Simulation summary

Q: What does r²SCAN + one-dimensional multiphonon theory with HSE06 coupling give for N on C's site next to a vacancy of Si in 4H-SiC (space group P63mc) (on the hexagonal site of C and the quasi-cubic site of Si, net spin 2 μB at charge -1 and 1 μB at charge -2) (remark: other routes probably dominate; such values missed their lab check badly, and real capture can be far faster)?
A: The direct nonradiative multiphonon hole capture cross section at T = 300 K, initial charge state -2 is 7.2e-24 cm².